DFT results

| Crystal | Space group | Case | Theory | Remark | Result |
|---|---|---|---|---|---|
| aluminum nitride (AlN) | - | diffusion of interstitial hydrogen, wurtzite, singly positive | RPA+ on HSE06's orbitals | this method missed its lab check | migration barrier (within the (0 0 1) plane) 0.90 eV |
| alumina (Al2O3) | - | diffusion of interstitial helium, corundum, net charge 0 | HSE06 | this method missed its lab check | migration barrier (in all three dimensions) 2.31 eV |
| GaP | F-43m | S migration by the vacancy mechanism, zinc-blende, on P's site, paired with a vacancy of P, charge +2 | r2SCAN | The guest and the vacancy have formal charges of one sign, so they may repel, and be kept together only by the definition | migration barrier (in all three dimensions) 2.59 eV; top of the highest hop in which the guest moves 2.10 eV |
| silicon carbide (SiC) | - | diffusion of interstitial platinum, 3C, net charge 0 | HSE06 | this method missed its lab check | migration barrier (in all three dimensions) 2.31 eV |
| HfO2 | Pca21 | Si migration by the interstitial mechanism, polar orthorhombic, charge +4 | HSE06 | - | migration barrier (along [0 0 1]) 1.96 eV |
| boron nitride (BN) | No. 216 | diffusion of interstitial zirconium, zinc-blende, net charge +4 | r2SCAN | In r2SCAN a form with the displaced host atom further from the guest, or the host further rearranged, lies up to 0.6 eV below the lowest compact form | migration barrier (in all three dimensions) 3.83 eV |
| zirconia (ZrO2) | - | diffusion of interstitial chlorine, monoclinic, singly positive | RPA+ on HSE06's orbitals | The r2SCAN search in 96 sites also met a path whose top is at only about 1.2 eV; this method missed its lab check | migration barrier (within the (1 0 0) plane) 1.67 eV |
| zinc telluride (ZnTe) | - | diffusion of interstitial aluminum, zinc-blende, singly positive | r2SCAN | this method missed its lab check | migration barrier (in all three dimensions) 1.14 eV |
| titanium dioxide (TiO2) | No. 141 | diffusion of interstitial gallium, anatase, triply positive | r2SCAN | - | migration barrier (in all three dimensions) 0.87 eV |
| magnesium oxide (MgO) | - | magnesium vacancy hopping, rock-salt, doubly negative | CCSD(T) embedded in RPA+ | not checked against measurements | migration barrier (one hop, over the shortest distance, 2.97 Å) 2.08 eV |
| gallium oxide (Ga2O3) | - | diffusion of interstitial nitrogen, β-phase, singly positive, unpaired electrons: 2 | RPA+ on r2SCAN's orbitals | If the spin changes on the way, to 0 unpaired electrons, the barrier in r2SCAN could be as low as 1.16 eV, or lower if opposite spins part; If the spin changes on the way, to 0 unpaired electrons, the barrier in HSE06 could be as low as 1.17 eV, or lower if opposite spins part; In r2SCAN, in the smaller cell, this record's own spin lies at only 1.11 eV at the highest saddle of the path with 0 unpaired electrons; this method missed its lab check | migration barrier (along [0 1 0]) 1.70 eV |
| GaN | P63mc | Ta migration by the interstitial mechanism, wurtzite, charge +2, unpaired electrons: 1 | r2SCAN | - | migration barrier (within the (0 0 1) plane) 1.19 eV; upper bound on the migration barrier (in all three dimensions) 1.56 eV |